ScZr3N(110) surface (Pm-3m), top layer a half layer of Zr, then ScZrN by DFT (r2SCAN) → WF 3.31 eV
KNa2BN2(101) surface (I4/mmm), top layer a half layer of K, then Na, from the bulk band edges by hybrid DFT (HSE06) → E_vac − E_CBM -0.64 eV